Calculated properties

SrPb2Te3 [P-3m1], (11-20) surface, 6.9 Å film | r²SCAN | calculated E_g (direct) 0.756 eV
orthorhombic Mg2YIn3 [Cmmm], (100) facet, thickness t = 9.0 Å | MS0 | DOS within ~0.2 eV of E_F 0.605 states/eV per atom
monoclinic CdMgZn4Te6 [Cm] | GGA-PBEsol | calculated bandgap 1.07 eV
orthorhombic Mg5In6Al [Immm] | r²SCAN | DOS within ~0.4 eV of E_F 0.377 states/eV per atom